We ran r2SCAN with HSE06 band edges on the CdSe(0001)/RhGa interface (remark: this method failed its lab check) and found that its n-type barrier height is 0.29 eV and its p-type barrier height is 1.12 eV. When the diamond(110)/Mo3Os interface is calculated with r2SCAN with HSE06 band edges (remark: this method failed its lab check), the n-type barrier height is 4.32 eV and the p-type barrier height is 0.98 eV.